Calculations on the reaction SiH3CH3(g) → SiH3* + CH3* (dissociative adsorption) at two bonded surface atoms (bare Si and bare Si) on otherwise H-passivated Si(110) surface (1.25 nm² cell) with transition-state theory on HSE06-D3(BJ)//r2SCAN+rVV10 (remark: r2SCAN+rVV10 missed its lab check on barriers) yield a log10 r (r in s⁻¹ per free site), from the gas phase at 1 Torr and 400 °C of -4.0, a log10 r (r in s⁻¹ per free site), from the gas phase at 1 Torr and 600 °C of -2.7, a log10 r (r in s⁻¹ per free site), from the gas phase at 1 Torr and 800 °C of -1.9, a log10 r (r in s⁻¹ per free site), from the gas phase at 1 Torr and 1000 °C of -1.2, a log10 of the rate coefficient in s⁻¹ for crossing the barrier out of the adsorbed state at 400 °C of 2.8 and a log10 of the rate coefficient in s⁻¹ for crossing the barrier out of the adsorbed state at 600 °C of 4.9. With transition-state theory on r2SCAN+rVV10, we obtain for the reaction O-MoCl4* + BH3 → O-MoHCl3* + BH2Cl (ligand swap with a co-reactant; following O-H* + MoCl5 → O-MoCl4* + HCl; the grafted Mo is bonded to one O of the surface) on low-cristobalite SiO2(101) with 4.9 single silanol groups per square nanometre (1.63 nm² cell) (remark: not checked against measurements; the products lie above the transition state) a log10 r (r in s⁻¹ per free site), from the gas phase at 1 Torr and 300 °C of 4.9, a log10 r (r in s⁻¹ per free site), from the gas phase at 1 Torr and 400 °C of 4.6, a log10 of the rate coefficient in s⁻¹ for crossing the barrier out of the adsorbed state at 100 °C of 4.8, a log10 of the rate coefficient in s⁻¹ for crossing the barrier out of the adsorbed state at 200 °C of 6.7, a log10 of the rate coefficient in s⁻¹ for crossing the barrier out of the adsorbed state at 300 °C of 8.0 and a log10 of the rate coefficient in s⁻¹ for crossing the barrier out of the adsorbed state at 400 °C of 8.9. Calculations on the etch step (*Ge)2(*SiH)GeF + HF(g) → (*Ge)2GeF2 + *SiH2 (HF breaking the Ge-Si dimer bond) on Si0.5Ge0.5(100) (2×1) reconstruction with one H on each atom of the dimers (1.22 nm² cell) with transition-state theory on ωB97M-V//r2SCAN+rVV10 (remark: r2SCAN+rVV10 missed its lab check on barriers; one random arrangement of the alloy) yield a log10 r (r in s⁻¹ per free site) from the gas phase at 1 Torr, 25 °C of -17.6, a log10 r (r in s⁻¹ per free site) from the gas phase at 1 Torr, 250 °C of -8.7, a log10 r (r in s⁻¹ per free site) from the gas phase at 1 Torr, 600 °C of -3.8, a log10 of the unimolecular rate constant in s⁻¹ at 25 °C, adsorbed state to transition state of -14.9, a log10 of the unimolecular rate constant in s⁻¹ at 250 °C, adsorbed state to transition state of -3.0 and a log10 of the unimolecular rate constant in s⁻¹ at 600 °C, adsorbed state to transition state of 3.3.